## MgRh3B (space group Amm2), neutral point defect B_i, 30 atoms per supercell, pure elements as reference
r2SCAN+SOC results
remark: doubtful: it includes the strain energy of another functional's geometry
defect formation energy: -0.1 eV

## Ga8Al3 (space group C2/m), neutral point defect V_Al (next to 1 Al and 11 Ga), 44-atom supercell, Ga-rich conditions
PBEsol results
remark: doubtful
defect formation energy: 0.1 eV

## Sc4VRu5 (space group P4/mmm), neutral point defect Sc_Ru (site 2 of 3), 40 atoms per supercell, pure elements as reference
r2SCAN results
defect formation energy: 1.4 eV

## Cr5MnSi2 (space group P-4m2), neutral point defect V_Cr (site 1 of 2), 32 atoms per supercell, pure elements as reference
PBEsol results
defect formation energy: 2.3 eV

## MgHgSe2 (space group P2_1/m), neutral point defect H_i, 32 atoms per supercell, pure elements as reference
optB88-vdW results
remark: doubtful: it includes the strain energy of another functional's geometry
defect formation energy: 1.4 eV

## Au7Cu2 (space group P-62m), neutral point defect B_i, 27-atom supercell, Au-rich conditions
HSE06 results
remark: doubtful: it includes the strain energy of another functional's geometry
defect formation energy: 1.6 eV

## Ga7PAs5Sb (space group Cm), neutral point defect Ga_As (site 3 of 5), 42 atoms per supercell, pure elements as reference
PET-MAD-S 1.6 (machine-learned potential) results
defect formation energy: 1.9 eV

## CoIn6 (space group P4/mmm), neutral point defect V_In (site 3 of 3), 28-atom supercell, In-rich conditions
r2SCAN results
defect formation energy: 0.0 eV

## CaYAgCu (space group F-43m), neutral point defect Ag_Ca, 32 atoms per supercell, pure elements as reference
r2SCAN+SOC results
defect formation energy: 0.7 eV

## Ga2NP (space group Cm), neutral point defect P_Ga (site 3 of 4), 32 atoms per supercell, pure elements as reference
SCAN+rVV10 results
remark: doubtful: it includes the strain energy of another functional's geometry
defect formation energy: 1.9 eV

## HfTaSe3Te (space group P3m1), neutral point defect V_Se (site 3 of 3), 24 atoms per supercell, pure elements as reference
HSE06+D3(BJ) results
remark: doubtful: it includes the strain energy of another functional's geometry
defect formation energy: 4.1 eV

## Ti3Nb2Al2C3 (space group R-3m), neutral Al vacancy, 40-atom cell, from the pure elements
r2SCAN+D3(BJ)-ATM results
defect formation energy: 3.5 eV